Calculated properties

We ran AM05 on rutile MoO2 (space group P42/mnm) and found that its magnetic moment is 0.58 μB per atom.
We ran MACE-MPA-0 (machine-learned potential) on BGaP2 (space group P-4m2) and found that its Voigt–Reuss–Hill shear modulus is 50.26 GPa, its VRH Young's modulus is 128.4 GPa, its c11 is 155.4 GPa, its c12 is 39.05 GPa, its c13 is 78.76 GPa and its c33 is 179.7 GPa.
We ran PET-OMat-S (machine-learned potential) on SeTeV2 (space group P-6m2) (remark: not the ground state) and found that its formation energy from the elements is -0.34 eV per atom.
When cubic CdCl3Cs (-1.5% isotropic strain within the (001) plane) is calculated with BLYP, the energy relative to the unstrained structure is 2.417 meV atom⁻¹ and the mean biaxial stress (tension positive) is -0.824 GPa.
We ran PET-OMat-S (machine-learned potential) on Sb2RuFeO6 (space group R3) and found that its bulk modulus K is 49 GPa.
We ran HSE06 on a sheet of Mn2PBiS6 and found that its computed band gap Eg is 0.00 eV.
When Mo3TaW4 (space group Cmmm) is calculated with r2SCAN, the formation energy from the elements is -0.04 eV per atom.
We ran SevenNet-0 (machine-learned potential) on BP2Sc (space group Amm2) (remark: without LO-TO splitting) and found that its highest Γ-point phonon frequency is 832 cm-1.
We ran PBEsol on S3W (space group Pm-3m) and found that its density of electronic states g(E) within roughly 0.2 eV on either side of the Fermi level is 0.637 states/eV per atom and its average Fermi velocity is 5.376 10⁵ m/s.
When CaCu2SiTe4 (space group I-42m) is calculated with PBEsol, the volume is 28.9 Å³ per atom.
We ran MACE-MPA-0 (machine-learned potential) on C2LuNb (space group R-3m) and found that its Voigt–Reuss–Hill shear modulus is 136.7 GPa, its VRH Young's modulus is 339.6 GPa, its c11 is 412.0 GPa, its c12 is 121.0 GPa, its c13 is 146.1 GPa and its c33 is 334.6 GPa.
We ran GFN1-xTB (tight binding) on an ultrathin sheet of SSeTi (remark: doubtful: the gap is so narrow that the bands may be crossed or inverted) and found that its computed minimum direct energy gap is 0.127 eV.
When PdSSe (space group Pca2_1) (+1% isotropic strain within the (001) plane) is calculated with rev-vdW-DF2, the longest Se bond length in the first coordination shell is 2.490 Å and the relative change in the (001) interplanar spacing is -2.447 %.
We ran PET-OMAD-S (machine-learned potential) on VMo4 (space group Fmmm) (-4.5% uniaxial strain along [100]) and found that its energy relative to the unstrained structure is 31.82 meV atom⁻¹ and its axial stress under uniaxial loading (tensile positive) is -15.56 GPa.
When CsLuSeTe (space group Pmm2) is calculated with PW91 (remark: doubtful: it includes the strain energy of another functional's geometry), the formation energy from the elements is -1.37 eV per atom.
When FeAs2 (space group Pnnm) is calculated with PBEsol, the bulk modulus K is 160 GPa.
We ran PBEsol on BaPbNb2O6 (space group P4/mmm) (P4/mmm order with 67% unlike pairs) and found that its density of electronic states g(E) within roughly 0.4 eV on either side of the Fermi level is 0.287 states/eV per atom and its energy relative to the ordered Fm-3m structure is 3.612 meV atom⁻¹.
We ran GLLB-SC on O8Ti3Zr (space group P-4m2) (-2.4% isotropic strain within the (110) plane) and found that its computed minimum direct energy gap is 4.225 eV.
When AlB2-type B2Nb (space group P6/mmm) is calculated with PBE, the volume is 9.2 Å³ per atom.
When Al2AsP (space group R3m) (+3% isotropic strain within the (0001) plane) is calculated with GFN1-xTB (tight binding), the energy relative to the unstrained structure is 16.18 meV atom⁻¹ and the mean biaxial stress (tension positive) is 3.828 GPa.
When GaInPSb (space group Pmm2) (-1% isotropic strain within the (001) plane) is calculated with PBE, the energy relative to the unstrained structure is 1.506 meV atom⁻¹ and the mean biaxial stress (tension positive) is -0.831 GPa.
We ran PBE on Al4Sn (space group I4/mmm) and found that its formation energy from the elements is 0.10 eV per atom.
We ran SCAN on La3Co2 (space group R-3) (remark: doubtful: it includes the strain energy of another functional's geometry) and found that its formation energy from the elements is 0.04 eV per atom.
We ran PET-OMAD-S (machine-learned potential) on CHfNTi (space group R3m) (ε_[0001] = -1.5%, uniaxial) and found that its volume is 10.6 Å³ per atom.